At the LAK on r²SCAN geometries level, an In atom (with a share of the trapped electrons; neighbours O at 2.12, 2.16, 2.29 and 2.34 Å; nearest metal In at 2.75 Å; 3.36 Å from the defect) at interstitial H (charge -1; as a hydroxyl; nearest metals Zn at 2.4 Å, Ga at 2.4 Å, Zn at 2.5 Å, In at 2.7 Å and In at 2.8 Å) in InGaZnO4 in the amorphous phase (remark: such values missed their lab check, which had only other elements; a learned potential made the glass; metals trap two of the electrons, and in HSE06 such forms are almost never as stable as charge +1) shows a quadrupole coupling C_Q of ¹¹⁵In of -277 MHz and a field-gradient asymmetry η of 0.50.